Calculated properties

Q: What does r2SCAN give for ordered In0.5Ga0.5P in P3m1, No. 156 (+0.75% biaxial strain in the (0001) plane)?
A: The hole conductivity effective mass (directional harmonic mean) is 0.234 m_0, the strain energy is 1.268 meV atom⁻¹ and the average in-plane stress (tensile positive) is 1.230 GPa.

Q: What does PBEsol give for MgCd2Te3 in C2, No. 5?
A: The V/N is 30.0 Å³ per atom.

Task: estimate the LDA result for In5GaSb6 in P3m1, No. 156 (remark: doubtful: it includes the strain energy of another functional's geometry).
Answer: formation enthalpy -0.06 eV per atom

Q: What does SCAN give for CsHS in P21/m, No. 11 (remark: doubtful)?
A: The hole conductivity effective mass (directional harmonic mean) is 1.332 m_0.

Q: What does PET-OMat-S (machine-learned potential) give for Cr4Sn in I4/m, No. 87?
A: The isotropic shear modulus μ (Hill approximation) is 73.53 GPa, the polycrystalline Young's modulus (Hill) is 196.7 GPa, the elastic constant C11 is 289.0 GPa, the elastic constant C12 is 157.5 GPa, the elastic constant C13 is 150.2 GPa and the elastic constant C33 is 318.6 GPa.

Q: What does HSE06 give for MnFeCo3PtNi2 in P2/m, No. 10?
A: The theoretical electronic band gap is 0.00 eV.

Task: estimate the PBEsol result for Ba2CoAu in R3m.
Answer: N(E) within ~0.2 eV of E_F 1.146 states/eV per atom, spin polarization P close to the Fermi level -30.22 % and maximum site-projected spin moment 0.921 Bohr magnetons

Q: What does PBEsol give for LaFe2BiO6 in R-3 (remark: not the ground state)?
A: The magnetic moment per atom is 1.00 μB/atom.

Task: estimate the LDA result for LaOs2Hg2C in P4/mmm, No. 123.
Answer: elastic constant C33 227.2 GPa, elastic constant C44 75.16 GPa, ν (Hill average) 0.297, polycrystalline P-wave velocity 4.542 km s⁻¹, aggregate shear-wave velocity V_S 2.442 km s⁻¹ and Debye temperature from elastic constants 312.4 K

Task: estimate the optB86b-vdW result for CuO in P42/mmc, No. 131 (+2.25% biaxial strain in the (110) plane).
Answer: N(E) within ~0.2 eV of E_F 0.568 states/eV per atom, Fermi velocity averaged over the Fermi surface 2.920 10⁵ m/s, strain energy 4.446 meV atom⁻¹ and average in-plane stress (tensile positive) 2.946 GPa

Task: estimate the DD-RSH-CAM result for CsKCa2Bi2 in P4mm, No. 99.
Answer: theoretical electronic band gap 1.68 eV

Task: estimate the HSE06 result for ReMoPSb3 in Cm, No. 8.
Answer: V/N 18.9 Å³ per atom